1. (001)-oriented Cu2 Hf1 S2 Se1 surface in C2/m, #12, d_slab = 13.3 Å: DFT (PBEsol) conduction band minimum below the vacuum level 4.02 eV
2. (010)-oriented Ga1 P1 Rb1 surface in C2/m, #12, d_slab = 4.0 Å: SevenNet-l3i5 (machine-learned potential) surface formation energy 0.23 J/m^2